Simulation summary

Au2In3Sn in R3m, neutral In interstitial, 24-atom cell
functional: DFT-PBEsol
max. displacement of host atoms: 0.159 Å

fcc hafnium, Hf_i[0] defect, 27-atom host supercell
functional: DFT-PBE
max. displacement of host atoms: 1.255 Å

graphite (carbon) in P6_3/mmc, H_i[0] defect, 48-atom host supercell
functional: rVV10
max. displacement of host atoms: 0.282 Å

rhombohedral Ga1 In1 O6 Sc2 in R3, Cu_i[0] defect, 40-atom host supercell
functional: DFT-PBEsol
max. displacement of host atoms: 0.322 Å

hexagonal Mo1 N3 W2 in P-6m2, B_i[0] defect, 24-atom simulation cell, +2% equibiaxial strain parallel to (0001)
functional: DFT-PBEsol
max. displacement of host atoms: 1.648 Å

InGaPSb in P3m1, neutral O interstitial, 36-atom cell
functional: DFT-PBE
max. displacement of host atoms: 0.472 Å

Ni2B in I4/mcm, neutral N interstitial, 24-atom cell
functional: DFT-PBE
max. displacement of host atoms: 0.357 Å

rhombohedral Al3 Ga1 O6 in R3, O_i[0] defect, 40-atom host supercell
functional: DFT-PBEsol
max. displacement of host atoms: 0.746 Å

1T-tin diselenide in P-3m1, F_i[0] defect, 27-atom host supercell
functional: PBE+D3(BJ)
max. displacement of host atoms: 1.692 Å

monoclinic C1 O6 Si2 in C2, H_i[0] defect, 36-atom host supercell
functional: DFT (LDA)
max. displacement of host atoms: 0.927 Å

monoclinic Ba2 La1 Nb1 O6 in C2/m, V_O[0] defect (4-fold site), 40-atom host supercell
functional: DFT-r2SCAN
max. displacement of host atoms: 0.229 Å

In2AlGaO6 in R3, neutral Li interstitial, 40-atom cell
functional: DFT-PBE
max. displacement of host atoms: 0.388 Å

rock-salt TaC in Fm-3m, neutral H interstitial, 32-atom cell
functional: DFT-PBE
max. displacement of host atoms: 0.161 Å

G-phase Ti6Ni16Ge7, Ni_i[0] defect, 29-atom host supercell
functional: DFT-PBEsol
max. displacement of host atoms: 0.494 Å

trigonal Mo1 S3 Te1 Zr1 in P3m1, S_i[0] defect, 24-atom host supercell
functional: PBE+D3(BJ)
max. displacement of host atoms: 1.157 Å

δ-MoN in P63mc, neutral O interstitial, 32-atom cell
functional: DFT-PBE
max. displacement of host atoms: 0.344 Å